DFT results

- Co4Pd3Ni in Immm: SCAN+rVV10 magnetic moment 1.17 μ_B/atom
- CsNbO3 in R3m, rhombohedral: DFT (PBEsol) (remark: doubtful: the cell is unstable against strain in DFT) elastic stiffness constant C11 156.4 GPa, elastic stiffness constant C12 47.64 GPa, elastic stiffness constant C13 16.29 GPa, elastic stiffness constant C33 163.7 GPa, elastic stiffness constant C44 9.38 GPa
- CrGa2Sb2 in Ibam: DFT (PBEsol) formation energy per atom -0.05 eV/atom
- Mg3CdHgSeTe4 in Cm, monoclinic: DFT (r2SCAN) Debye temperature from elastic constants 175.8 K